First-principles data

When Cl incorporated on the P sublattice in tetragonal LaRhP [I4<sub>1</sub>md, tetragonal] (1 in 10) is calculated with HSE06 hybrid DFT, the average DOS within approximately ±0.4 eV of the Fermi level is 0.387 states/eV per atom. We ran HSE06 hybrid DFT on Al incorporated on the Zn sublattice in tetragonal La<sub>2</sub>Rh<sub>4</sub>ZnGa<sub>3</sub> [P-4m2, tetragonal] (1 in 4) and found that its average DOS within approximately ±0.4 eV of the Fermi level is 0.394 states/eV per atom. When rhombohedral hafnium gold nitride Hf3AuN [#166] is calculated with DFT (PBEsol), the average DOS within approximately ±0.4 eV of the Fermi level is 0.558 states/eV per atom. When hexagonal Mg<sub>6</sub>YAg<sub>4</sub> [P-6m2, hexagonal] is calculated with DFT-LDA, the average DOS within approximately ±0.4 eV of the Fermi level is 0.438 states/eV per atom.